Calculated properties

Task: estimate the vdW-DF-cx result for Si₈Ti₇V (space group #47).
Answer: electronic DOS in a window of about ±0.4 eV centered on the Fermi energy 0.647 states/eV per atom

Q: What does hybrid DFT (HSE06) give for F on the N site in N₂RuZr₄ (space group #63) (1 in 8)?
A: The electronic DOS in a window of about ±0.4 eV centered on the Fermi energy is 0.361 states/eV per atom.

Task: estimate the DFT (PBEsol) result for ordered CoSe₁.₂₅S₀.₇₅ (space group #146).
Answer: E_form -0.4 eV per atom

Task: estimate the r²SCAN+D3(BJ) result for the (100) facet of Rh₄SbZn₃ (space group #139) (6.5 Å film).
Answer: surface energy per unit area 2.0 J/m^2

Q: What does vdW-DF give for the (101̄0) facet of IrRu₂Sc₃ (space group #164) (11.7 Å film)?
A: The vacuum work function is 3.2 eV.

Task: estimate the DFT (r2SCAN) result for BiCGeSc₄ (space group #11).
Answer: electronic DOS in a window of about ±0.4 eV centered on the Fermi energy 0.590 states/eV per atom

Q: What does r²SCAN+rVV10 give for the (110) facet of Ir₄NiRu₄ (space group #139) (11.3 Å film)?
A: The vacuum work function is 5.4 eV.

Q: What does r²SCAN+SOC give for Ga on the Al site in AlMgZr₆ (space group #123) (1 in 4)?
A: The substitution energy is -0.1 eV.

Task: estimate the PET-OMat-S (machine-learned potential) result for Zn on the Si site in Cu₂HfSi₂ (space group #139) (1 in 10).
Answer: substitution energy 0.4 eV

Task: estimate the DFT (PBEsol) result for the (001) facet of ordered Sn₀.₅Ge₀.₅O₂ (space group #47) (9.8 Å film).
Answer: ionization potential 6.8 eV

Task: estimate the DFT (r2SCAN) result for Sn substituting for As in Rb2NaAs (space group P63/mmc) (1 in 8).
Answer: total magnetic moment per cell 1.001 μB and maximum local spin moment 0.381 μB

Q: What does DFT (PBEsol) give for the (101̄0) facet of Ga₄IrRh₂Sr (space group #166) (6.1 Å film)?
A: The vacuum work function is 3.9 eV.

Task: estimate the hybrid DFT (HSE06) result for the (101̄1) facet of RhRu (space group #164) (9.0 Å film).
Answer: electronic DOS in a window of about ±0.2 eV centered on the Fermi energy 0.909 states/eV per atom

Task: estimate the r²SCAN+D3(BJ) result for a two-dimensional crystal of PtSe₃TaTe (space group #8) (2 layers) (remark: doubtful).
Answer: vacuum work function 4.4 eV

Task: estimate the BEEF-vdW result for Hf on the Ir site in Al₃Ir (space group #194) (12.5% Hf).
Answer: electronic DOS in a window of about ±0.4 eV centered on the Fermi energy 0.200 states/eV per atom

Q: What does hybrid DFT (HSE06) give for a neutral Pd vacancy (site 2 of 3) in Pd5AuAl6 (space group P2/m) (24-atom cell, from the pure elements) (remark: doubtful: it includes the strain energy of another functional's geometry)?
A: The formation energy E_f is 2.1 eV.